First-principles data

Compound, Case, Functional, Remark, "Infrared intensity (per cell, field normal to the surface) [km/mol]"
Si(001)-(2×1) surface covered with adsorbed hydrogen, "band of the scissor of BH2 bonded to two Si (one mode per cell) at the reacting site after the step BH3(g) + H* → BH2* + H2(g) (at a surface Si atom), 2.4 nm² cell", rev-vdW-DF2, not checked against measurements; the product may have lower forms, 5.0